Simulation summary

* the aqueous equilibrium [La(OH)2(H2O)6]⁺ ⇌ [La(OH)3(H2O)5] + H⁺: ωB97M-V/SMD//B3LYP-D4 with 12 explicit outer waters (remark: this method missed its lab check; the method's mean absolute error on like measurements is 1.6 log units) pK_a at 25 °C 12.4, ΔG° of reaction at 25 °C 70.6 kJ/mol